Calculated properties

| formula | space group | theory | result |
|---|---|---|---|
| CaGd4ON4 | I4/m | DFT (r2SCAN) | net magnetic moment 2.80 μB per atom |
| Sr2Pd2ZnGa | Ibam | DFT (r2SCAN) | field gradient Vzz (Sr) 0.76 ×10²¹ V/m²; field gradient's asymmetry (Sr) 0.58; quadrupole coupling size (Sr) 5.63 MHz; highest NQR line (Sr) 0.912 MHz; field gradient Vzz (Pd) 1.56 ×10²¹ V/m²; field gradient's asymmetry (Pd) 0.93 |
| DyHoO2Te | P21/m | DFT (r2SCAN) | nearest neighbours (Ho–O) 2.20 Å; nearest neighbours (Dy–O) 2.24 Å; nearest neighbours (Dy–Te) 3.15 Å |
| LiAgInF5 | C2/c | DFT (r2SCAN) | hole mass (at 17° from the normal to the bc plane) 9.8 m_e |